Calculated properties

Pd_3/(2×1)-O/Mo(110) (θ_O = 0.5 ML, O at 3-fold hollow sites), lowest-energy motif found, surface reactions not excluded
functional: RPBE
remark: the same calculation in r2SCAN+rVV10 missed its lab check; it reacts with the surface, and a lower structure may well be missing; this method wrongly makes the bulk metal magnetic
formation energy per atom relative to the bulk metal: 0.01 eV

Nb_5 cluster on 1L-WS2, most favorable adsorption geometry found, cluster unreacted with the surface
functional: DFT (PBEsol)
remark: the same calculation in r2SCAN+rVV10 missed its lab check
formation energy per atom relative to the bulk metal: 2.46 eV
fragmentation energy into adsorbed clusters of 3 and 2 atoms: 3.60 eV